First-principles data

crystal, space group, method, phonon-limited resistivity at 300 K [μΩ cm]
Ca2La2Ir, P4/mmm, DFT (PBEsol), 50.2